Computed values

compound & space group & case & functional & remark & result \\
\hline
Y$_2$TeS & P6$_3$/mmc & neutral Te$_{i}$, 32-atom cell & r2SCAN meta-GGA & - & electronic density of states near the Fermi level (within about 0.4 eV) 0.313 states/eV per atom \\
YZnIn$_6$ & P4/mmm & Pb$_{In}$ (site 1 of 2), 1 in 24 & HSE06 hybrid DFT & - & electronic density of states near the Fermi level (within about 0.4 eV) 0.418 states/eV per atom \\
Ga$_2$Al$_3$PSb$_2$As$_2$ & C2 & - & LAK & doubtful: it includes the strain energy of another functional's geometry & formation energy from the elements -0.40 eV/atom \\
stannite Cu2HgGeTe4 & I-42m & (100) surface, 6.1 Å film & HSE06 hybrid DFT & - & theoretical bandgap 1.09 eV \\
Mg5Zr4 & I4/mmm & - & PET-OMAD-S (machine-learned potential) & - & C44 47.29 GPa; Poisson's ratio (Voigt–Reuss–Hill average) 0.308; speed of sound (longitudinal, polycrystalline) 4.627 km s⁻¹; transverse wave speed c$_T$ in a polycrystalline solid 2.437 km s⁻¹; Θ$_D$ (elastic) 288.8 K \\
HfRhSi & - & (100) film, about 13 Å thick, with Nb for the outermost Hf & DFT (PBEsol) & - & mean NN distance 2.488 Å; vertical distance between the top and bottom atoms 12.00 Å; separation between a replacement atom and the closest atom in the rest of the thin film 2.503 Å \\
Rh$_3$Pt & Pm$\bar{3}$m & neutral V$_{Pt}$, 32-atom cell, Pt-rich & r2SCAN meta-GGA & - & ΔE$_f$ 2.12 eV \\
Na$_2$PdH$_4$ & I4/mmm & - & mTASK & - & theoretical bandgap 4.14 eV \\
Zr$_3$TiWSi$_3$ & P$\bar{6}$c2 & neutral Zr$_{i}$, 32-atom cell & revTPSS & - & electronic density of states near the Fermi level (within about 0.4 eV) 0.574 states/eV per atom \\
K$_4$RuN$_6$O$_{12}$ & R$\bar{3}$ & - & DFT (PBEsol) & - & theoretical largest E$_g$ near the Fermi energy 2.415 eV; theoretical occupied-unoccupied gap 2.415 eV \\
FeSbSe & P2$_1$/c & - & PBEsol+DMFT & - & largest paramagnetic-state d-shell local moment at long times 0.105 μ_B; max. instantaneous d moment 1.659 μ_B \\
LaRhNiP$_2$ & P4/nmm & - & DFT (PBEsol) & - & electronic density of states near the Fermi level (within about 0.2 eV) 0.341 states/eV per atom; G$_{Hill}$ 89.72 GPa; isotropic Young's modulus in the Voigt–Reuss–Hill (VRH) scheme 226.9 GPa; C11 253.5 GPa; C12 114.8 GPa; C13 112.5 GPa \\
Bi4Te4SO & P2/m & - & r2SCAN+D3(BJ) & doubtful: the cell and its end members may not have kept one structure & ΔH$_{mix}$ relative to Bi$_2$Te$_2$S (R$\bar{3}$m) and Bi$_2$Te$_2$O (R$\bar{3}$m) 23.30 meV per atom \\
Pt$_4$In$_7$Fe & Immm & close pair & r2SCAN meta-GGA & - & minimum Fe–Fe separation 3.188 Å \\
MoIr$_2$(100) slab & Pnma & 4.8 Å film & r2SCAN meta-GGA & - & electronic density of states near the Fermi level (within about 0.2 eV) 1.011 states/eV per atom \\
Sr$_3$Ga$_3$Ge$_2$TaO$_{14}$ & P321 & Sn$_{Ga}$, 1 in 6 & r2SCAN+rVV10 & - & ΔE$_{sub}$ 2.82 eV \\
AgAl & P21/m & (001) surface, 19.9 Å film & r2SCAN meta-GGA & - & specific surface energy 1.00 J m-2 \\
ScRhZn$_4$ & F$\bar{4}$3m & neutral B$_{i}$, 24-atom cell, from the pure elements & DFT (PBEsol) & - & ΔE$_f$ 2.73 eV \\
TiPd$_2$Au$_4$ & C2/m & - & r2SCAN meta-GGA & - & electronic density of states near the Fermi level (within about 0.2 eV) 0.479 states/eV per atom \\
TlOCl & Pmmn & sheet, 2 layers & DFT-LDA & - & theoretical bandgap 0.97 eV \\
Hf$_2$Zr$_2$SnS$_{10}$ & C2/m & two-dimensional (2D) nanosheet, 1 layer & DFT-LDA & - & hole effective mass m$_h$* harmonically averaged over directions 0.309 m₀ \\
Ir$_2$Al$_8$Ge & C2/m & - & SevenNet-l3i5 (machine-learned potential) & - & formation energy from the elements -0.51 eV/atom \\
Y$_2$Sc$_2$Sb$_3$Te & Cmmm & - & DFT-LDA & - & electronic density of states near the Fermi level (within about 0.4 eV) 0.383 states/eV per atom \\
Ta$_4$Mo$_3$(0001) slab & R$\bar{3}$m & 13.1 Å film & HSE06 hybrid DFT & - & theoretical bandgap 0.00 eV \\